Computed values

DFT-HSE06 gives a pair made of a B-on-Si substitution and an O-on-N substitution in beta-trisilicon tetranitride a binding energy (Fermi energy at the valence band edge, positive means attraction) of 1.11 eV and a binding energy (Fermi energy at mid-gap, positive means attraction) of 1.91 eV. r²SCAN+rVV10 gives the (10-10) Ca<sub>3</sub>Cu<sub>2</sub>Mg<sub>2</sub>Sb<sub>4</sub> surface (P-3m1) (terminated by a half layer of Ca over MgCuSb<sub>2</sub>) a calculated E<sub>g</sub>(surface) of 0.32 eV.